First-principles data

optB88-vdW//rev-vdW-DF2 predicts that surface-bound Al(C2H5)2I on aluminum-terminated Al3Ti(110) (remark: the same calculation in rev-vdW-DF2 missed its lab check on binding energies; some starts fell apart, so it may be short-lived) has a harmonic Gibbs free energy of adsorption at 10 Pa and 200 °C of -0.03 eV and a harmonic Gibbs free energy of adsorption at 10 Pa and 300 °C of 0.25 eV. rev-vdW-DF2 gives AlH(CH3)I on Al/Cu-terminated θ-CuAl2(101) (remark: this method missed its lab check on binding energies) a harmonic Gibbs free energy of adsorption at 10 Pa and 200 °C of -0.29 eV, a harmonic Gibbs free energy of adsorption at 10 Pa and 300 °C of -0.02 eV and a harmonic Gibbs free energy of adsorption at 10 Pa and 400 °C of 0.25 eV.